Calculated properties

MgKAs in P4/nmm, tetragonal by PBEsol → lowest ω_opt(Γ) (< 0 if imaginary) 100.5 1/cm
NbTiSr2O6 in P4/mmm, tetragonal by MACE-MPA-0 (machine-learned potential) → lowest ω_opt(Γ) (< 0 if imaginary) 72.77 1/cm
rhombohedral germanium telluride, (0001) in-plane biaxial strain of -1.6% by PBE → lowest ω_opt(Γ) (< 0 if imaginary) 105.4 1/cm
Al3As2Sb in P3m1, trigonal by r2SCAN → lowest ω_opt(Γ) (< 0 if imaginary) 57.47 1/cm
PdMg6Sb in Amm2, orthorhombic by PET-OMat-S (machine-learned potential) → lowest ω_opt(Γ) (< 0 if imaginary) 45.13 1/cm
rutile tungsten dioxide in P4_2/mnm, tetragonal by PBEsol (remark: doubtful) → lowest ω_opt(Γ) (< 0 if imaginary) 139.2 1/cm
1T-nickel ditelluride by rev-vdW-DF2 → lowest ω_opt(Γ) (< 0 if imaginary) 79.75 1/cm
CdZnO2 in P3m1, -0.75% biaxial strain in the (0001) plane by PET-OMAD-S (machine-learned potential) → lowest ω_opt(Γ) (< 0 if imaginary) 63.15 1/cm
ZrCuSi2 in P4/nmm by PBE → lowest ω_opt(Γ) (< 0 if imaginary) 137.5 1/cm
CoNaCl3 in Cmcm, orthorhombic by MACE-MPA-0 (machine-learned potential) → lowest ω_opt(Γ) (< 0 if imaginary) 62.35 1/cm
LaZrCoAu in Amm2 by PET-OMat-S (machine-learned potential) → lowest ω_opt(Γ) (< 0 if imaginary) 34.87 1/cm
AlGa2BAs4 in P3m1, trigonal by PBEsol → lowest ω_opt(Γ) (< 0 if imaginary) 48.60 1/cm
In2ScBN4 in P3m1, trigonal by r2SCAN → lowest ω_opt(Γ) (< 0 if imaginary) -362.2 1/cm
Ag3AuCl4 in P-43m by optB88-vdW → lowest ω_opt(Γ) (< 0 if imaginary) -34.13 1/cm
Sr2CaRu3O9 in P4/mmm by SevenNet-l3i5 (machine-learned potential) → lowest ω_opt(Γ) (< 0 if imaginary) -82.20 1/cm
InAlPSb in P-4m2, -3% uniaxial strain along [100], other dimensions held by PBEsol → lowest ω_opt(Γ) (< 0 if imaginary) 39.00 1/cm